With GGA-PBEsol, we obtain for the (11-20) CoPdNi surface (No. 156) (3.9 Å thick layer) a density of states within about 0.2 eV of the Fermi level of 1.426 states/eV per atom, a spin polarisation near the Fermi level of -74.28 % and a largest spin moment on one atom of 2.014 μB. With AM05, we obtain for the (10-10) surface of Mg2Sc (P63/mmc) (11.1 Å film) a density of states within about 0.2 eV of the Fermi level of 1.252 states/eV per atom. With PW91, we obtain for ordered W0.5Mo0.5Ge0.5Si1.5 (No. 38) (remark: doubtful) a density of states within about 0.2 eV of the Fermi level of 0.098 states/eV per atom. With GGA-PBE, we obtain for the (10-10) surface of HfTa2C3 (P-3m1) (8.3 Å film) a density of states within about 0.2 eV of the Fermi level of 0.345 states/eV per atom. Calculations on the (111) surface of L12 Fe3Pt (Pm-3m) (6.4 Å film) with WC yield a density of states within about 0.2 eV of the Fermi level of 1.311 states/eV per atom, a spin polarisation near the Fermi level of -61.75 % and a largest spin moment on one atom of 2.817 μB. With DFT-LDA, we obtain for NbSe2 (No. 166) a density of states within about 0.2 eV of the Fermi level of 0.580 states/eV per atom and a mean Fermi velocity of 4.828 10⁵ m/s. Calculations on the (100) ordered TiGe0.5Si1.5 surface (No. 5) (8.4 Å thick layer) with GGA-PBEsol yield a density of states within about 0.2 eV of the Fermi level of 0.505 states/eV per atom. With r²SCAN, we obtain for FeB-type LaSi a density of states within about 0.2 eV of the Fermi level of 0.780 states/eV per atom. With GGA-PBE, we obtain for YNi2B2C (I4/mmm) a density of states within about 0.2 eV of the Fermi level of 0.492 states/eV per atom. With WC+SOC, we obtain for a slab model of the (0001) surface of Li5In4 (approx. thickness: 9 Å, orientation: {111} (parent cubic basis), substitution: Cd for outermost Li) (remark: doubtful) a density of states within about 0.2 eV of the Fermi level of 0.235 states/eV per atom. With DFT-LDA, we obtain for TiSi (Cmmm) a density of states within about 0.2 eV of the Fermi level of 0.539 states/eV per atom. With r²SCAN, we obtain for HfVS4 (No. 12) a density of states within about 0.2 eV of the Fermi level of 0.325 states/eV per atom, a spin polarisation near the Fermi level of 88.90 % and a largest spin moment on one atom of 1.128 μB. With PBE+rVV10L, we obtain for the (001) bcc Fe surface (4.3 Å thick layer) a density of states within about 0.2 eV of the Fermi level of 1.239 states/eV per atom, a spin polarisation near the Fermi level of -69.45 % and a largest spin moment on one atom of 2.926 μB. Calculations on the (100) surface of Ru2CuAl (Pmn21) (8.6 Å film) with PW91 yield a density of states within about 0.2 eV of the Fermi level of 0.883 states/eV per atom. With GGA-PBEsol, we obtain for the (100) surface of monoclinic CoGe (C2/m) (17.4 Å film) a density of states within about 0.2 eV of the Fermi level of 0.708 states/eV per atom. With GGA-PBE, we obtain for the (010) TiVO4 surface (No. 65) (9.9 Å thick layer) a density of states within about 0.2 eV of the Fermi level of 0.346 states/eV per atom, a spin polarisation near the Fermi level of 99.92 % and a largest spin moment on one atom of 1.370 μB.